Q: What does ωB97M-V//ωB97X-D3(BJ) give for dissociative electron attachment to gas-phase Te(SiH<sub>3</sub>)Cl yielding Te(SiH<sub>3</sub>)⁻ + Cl (remark: not checked against measurements)?
A: The thermodynamic threshold energy at 0 K is 0.17 eV.

Task: estimate the PBE0-D3(BJ)//ωB97X-D3(BJ) result for the gas-phase dissociative ionization e⁻ + Bi(OH) → Bi + OH⁺ + 2 e⁻ (remark: not checked against measurements).
Answer: thermodynamic threshold energy at 0 K 15.66 eV

Task: estimate the r²SCAN-D4//ωB97X-D3(BJ) result for dissociative electron attachment to gas-phase AlH<sub>3</sub> yielding H⁻ and AlH<sub>2</sub> (remark: not checked against measurements).
Answer: thermodynamic threshold energy at 0 K 2.73 eV

Task: estimate the ωB97M-V//ωB97X-D3(BJ) result for the gas-phase dissociative ionization e⁻ + ZnMe(OiPr) → Zn(OiPr) + CH3⁺ + 2 e⁻ (remark: not checked against measurements).
Answer: thermodynamic threshold energy at 0 K 12.98 eV

Task: estimate the PBE0-D3(BJ)//ωB97X-D3(BJ) result for the gas-phase dissociative electron attachment e⁻ + Se(SMe)2 → Se(SMe) + SMe⁻ (remark: not checked against measurements).
Answer: thermodynamic threshold energy at 0 K 0.41 eV

Task: estimate the r²SCAN-D4//ωB97X-D3(BJ) result for dissociative electron attachment to gas-phase SiOBr yielding SiO⁻ + Br (remark: not checked against measurements).
Answer: thermodynamic threshold energy at 0 K 1.32 eV

Q: What does ωB97M-V//ωB97X-D3(BJ) give for the process CCl<sub>3</sub>Br(g) + e⁻ → CCl<sub>3</sub>(g) + Br⁺(g) + 2e⁻?
A: The thermodynamic threshold energy at 0 K is 13.90 eV.

Task: estimate the CCSD(T)//ωB97X-D3(BJ) result for electron-impact cracking of SiOF(OH) gas to SiO(OH)⁺ + F + 2e⁻ (remark: not checked against measurements).
Answer: thermodynamic threshold energy at 0 K 15.44 eV

Q: What does CCSD(T)//ωB97X-D3(BJ) give for the gas-phase dissociative ionization e⁻ + MoCl(NCMe) → Mo(NCMe) + Cl⁺ + 2 e⁻ (NCMe: acetonitrile) (remark: not checked against measurements; a ground state's spin is unsure)?
A: The thermodynamic threshold energy at 0 K is 17.43 eV.

Task: estimate the r²SCAN-D4//ωB97X-D3(BJ) result for the gas-phase dissociative ionization e⁻ + SeMe(CF3) → SeMe⁺ + CF3 + 2 e⁻ (remark: not checked against measurements).
Answer: thermodynamic threshold energy at 0 K 11.42 eV

Q: What does ωB97M-V//ωB97X-D3(BJ) give for electron-impact cracking of PdF<sub>4</sub> gas to PdF<sub>3</sub>⁺ + F + 2e⁻ (remark: not checked against measurements; a ground state's spin is unsure)?
A: The thermodynamic threshold energy at 0 K is 13.96 eV.

Task: estimate the ωB97M-V//ωB97X-D3(BJ) result for the gas-phase dissociative electron attachment e⁻ + AlCl3(OH2) → AlCl2(OH2) + Cl⁻ (remark: not checked against measurements).
Answer: thermodynamic threshold energy at 0 K 1.75 eV

Q: What does r²SCAN-D4//ωB97X-D3(BJ) give for the gas-phase dissociative ionization e⁻ + SiMe2(NHMe) → SiMe(NHMe) + CH3⁺ + 2 e⁻ (remark: not checked against measurements)?
A: The thermodynamic threshold energy at 0 K is 12.24 eV.

Task: estimate the ωB97M-V//ωB97X-D3(BJ) result for the gas-phase reaction e + Ru(CO)<sub>3</sub> → CO⁺ + Ru(CO)<sub>2</sub> + 2e (remark: not checked against measurements).
Answer: thermodynamic threshold energy at 0 K 15.74 eV

Task: estimate the B2GP-PLYP-D3(BJ)//ωB97X-D3(BJ) result for the gas-phase dissociative electron attachment e⁻ + phenol → Ph⁻ + OH (remark: not checked against measurements).
Answer: thermodynamic threshold energy at 0 K 3.65 eV

Task: estimate the B2GP-PLYP-D3(BJ)//ωB97X-D3(BJ) result for the process GeCl<sub>2</sub>I(g) + e⁻ → GeClI(g) + Cl⁺(g) + 2e⁻ (remark: not checked against measurements).
Answer: thermodynamic threshold energy at 0 K 14.96 eV

Q: What does r²SCAN-D4//ωB97X-D3(BJ) give for the gas-phase ion-pair dissociation e⁻ + GeH<sub>3</sub>(NH<sub>2</sub>) → GeH<sub>2</sub>(NH<sub>2</sub>)⁺ + H⁻ + e⁻ (remark: not checked against measurements)?
A: The thermodynamic threshold energy at 0 K is 9.57 eV.

Task: estimate the PBE0-D3(BJ)//ωB97X-D3(BJ) result for the gas-phase dissociative ionization e⁻ + SiFI → SiI + F⁺ + 2 e⁻ (remark: not checked against measurements).
Answer: thermodynamic threshold energy at 0 K 23.36 eV

Q: What does CCSD(T)//ωB97X-D3(BJ) give for the gas-phase dissociative electron attachment e⁻ + OSiMe3 → SiMe3⁻ + O (parent molecule: trimethylsiloxyl radical) (remark: not checked against measurements)?
A: The thermodynamic threshold energy at 0 K is 3.99 eV.

Task: estimate the r²SCAN-D4//ωB97X-D3(BJ) result for the process SiH<sub>2</sub>I(g) + e⁻ → SiH<sub>2</sub>(g) + I⁺(g) + 2e⁻ (remark: not checked against measurements).
Answer: thermodynamic threshold energy at 0 K 13.03 eV

Q: What does CCSD(T)//ωB97X-D3(BJ) give for the gas-phase dissociative ionization e⁻ + IrI(CO) → Ir(CO)⁺ + I + 2 e⁻ (remark: not checked against measurements; a ground state's spin is unsure)?
A: The thermodynamic threshold energy at 0 K is 10.86 eV.

Task: estimate the CCSD(T)//ωB97X-D3(BJ) result for the gas-phase dissociative ionization e⁻ + Zn(GeH3)Cl → Zn(GeH3) + Cl⁺ + 2 e⁻ (remark: not checked against measurements).
Answer: thermodynamic threshold energy at 0 K 17.50 eV

Task: estimate the PBE0-D3(BJ)//ωB97X-D3(BJ) result for the gas-phase dissociative ionization e⁻ + CH2Br2 → CHBr2 + H⁺ + 2 e⁻.
Answer: thermodynamic threshold energy at 0 K 17.59 eV

Task: estimate the r²SCAN-D4//ωB97X-D3(BJ) result for the gas-phase dissociative ionization e⁻ + SiMe3(Me-amd) → SiMe2(Me-amd)⁺ + CH3 + 2 e⁻ (Me-amd: N,N'-dimethylacetamidinato) (remark: not checked against measurements).
Answer: thermodynamic threshold energy at 0 K 7.38 eV

Q: What does r²SCAN-D4//ωB97X-D3(BJ) give for electron-impact cracking of C<sub>2</sub>H<sub>5</sub>I gas to CH<sub>3</sub>CHI⁺ + H + 2e⁻ (parent molecule: iodoethane)?
A: The thermodynamic threshold energy at 0 K is 11.64 eV.

Q: What does B2GP-PLYP-D3(BJ)//ωB97X-D3(BJ) give for the gas-phase dissociative ionization e⁻ + ZrCl2(NMe2) → ZrCl(NMe2)⁺ + Cl + 2 e⁻ (remark: not checked against measurements)?
A: The thermodynamic threshold energy at 0 K is 11.61 eV.

Q: What does ωB97M-V//ωB97X-D3(BJ) give for the gas-phase dissociative ionization e⁻ + NEtMe → NEt⁺ (rearranged) + CH3 + 2 e⁻ (parent molecule: ethylmethylaminyl radical) (remark: not checked against measurements)?
A: The thermodynamic threshold energy at 0 K is 10.02 eV.

Task: estimate the CCSD(T)//ωB97X-D3(BJ) result for the gas-phase dissociative ionization e⁻ + P(vinyl) → P + C2H3⁺ + 2 e⁻ (remark: not checked against measurements).
Answer: thermodynamic threshold energy at 0 K 12.16 eV

Task: estimate the PBE0-D3(BJ)//ωB97X-D3(BJ) result for the gas-phase reaction e + TiF<sub>4</sub>(C<sub>2</sub>H<sub>4</sub>) → C<sub>2</sub>H<sub>4</sub>⁺ + TiF<sub>4</sub> + 2e (remark: not checked against measurements).
Answer: thermodynamic threshold energy at 0 K 10.35 eV

Task: estimate the CCSD(T)//ωB97X-D3(BJ) result for the gas-phase ion-pair formation e⁻ + nPrCOOH → nPr⁺ (rearranged) + HOCO⁻ + e⁻ (parent molecule: butyric acid) (remark: not checked against measurements).
Answer: thermodynamic threshold energy at 0 K 9.80 eV

Task: estimate the CCSD(T)//ωB97X-D3(BJ) result for the gas-phase reaction e + In(SH)<sub>2</sub> → SH⁺ + In(SH) + 2e (remark: not checked against measurements).
Answer: thermodynamic threshold energy at 0 K 11.67 eV

Q: What does CCSD(T)//ωB97X-D3(BJ) give for the gas-phase dissociative electron attachment e⁻ + GaHMe2 → GaHMe + CH3⁻ (remark: not checked against measurements)?
A: The thermodynamic threshold energy at 0 K is 3.20 eV.